DFT results

LDA on r²SCAN+rVV10 geometries gives a free-standing rock-salt (Fm-3m) AlN(100) slab with 8 cation layers (cell: 2×2, cell area: 32 Å², H2O uptake: 2 per face per cell) (remark: not checked against measurements) a polymorph energy of the parent crystal versus bulk wurtzite (P63mc) of 188.1 meV per cation.